First-principles data

- InGaZnO4 in the amorphous state, O atom (bonded to 1 In, 1 Ga and 2 Zn; 2.68 Å from the defect) at interstitial H (charge -1; as H on metal; nearest metals Zn at 1.7 Å, In at 1.8 Å, Ga at 2.9 Å, Zn at 3.0 Å and In at 3.2 Å): r2SCAN (remark: such values missed their lab check; a learned potential made the glass; usually not the lowest form at this charge; includes a lasting rearrangement of the glass) ¹⁷O quadrupole coupling constant (C_Q) 1.48 MHz, asymmetry parameter η of the electric field gradient tensor 0.36